Computed values

HSE06 ΔSCF on r2SCAN+rVV10 geometries predicts that a Hf atom (in Cl3Hf; bonded to 3 Cl, and to 3 O of the surface) of the adsorbed product of the step HfCl4 → HfCl3* + Cl* on bare TiO₂ anatase (101) surface (θ = 0.86 nm⁻²) (remark: its lab check passed, but had no case like this; its calibration, in a metal, may not carry over; the product may have lower forms; less sure for a transition metal in a compound) has a core-level Hf 4f7/2 binding energy (from the vacuum level of the adsorbate-free surface, calibrated to one measured line) of 22.53 eV.
PBEsol ΔSCF on r2SCAN+rVV10 geometries predicts that a Hf atom (bonded to 4 N, and to Ru of the surface) of intact adsorbed Hf(NMe2)4 on clean Ru(0001) surface (θ = 0.99 nm⁻²) (remark: its lab check passed, but had no case like this; its calibration, in a metal, may not carry over; less sure for a transition metal in a compound) has a core-level Hf 4f7/2 binding energy (from the Fermi level, calibrated to one measured line) of 14.85 eV.